Simulation summary

vdW-DF3-opt1 predicts that ZnTl2SnAs4 (I-42m) (on the lattice of ZnIn2SnAs4) has a calculated VBM–CBM gap of 0.0 eV.
PBEsol gives ZrTaSn (P4/nmm) a Drude ħω_p (rms average over x, y and z) of 3.862 eV, a basal-plane Drude plasma energy ħω_p of 4.369 eV, a c-axis Drude plasma frequency of 2.564 eV, a ⟨ρλ⟩ (orientational average) of 17.41 10⁻¹⁶ Ω m², an ab-plane ρ × λ of 14.60 10⁻¹⁶ Ω m² and a c-axis resistivity–mean free path product of 28.30 10⁻¹⁶ Ω m².